* Ti4WIn3 [P4/mmm], neutral W vacancy, 32-atom cell, from the pure elements: HSE06 (remark: doubtful: it includes the strain energy of another functional's geometry) formation enthalpy 2.0 eV